Computed values

M-phase (P21/c) ZrO$_{2}$ (001) film with 6 layers of metal ions and vacuum on both sides, 2×1 cell, bare, doped with 1 Sr for Zr and 1 O vacancy per 54 Å² cell, dopants in the outermost cation layer
functional: LDA on r2SCAN+rVV10 geometries
remark: the same calculation in r2SCAN+rVV10 missed its lab check; the doped film is only metastable with the dopants in the middle
segregation energy from the film's middle (negative if favorable): -2.107 eV per Sr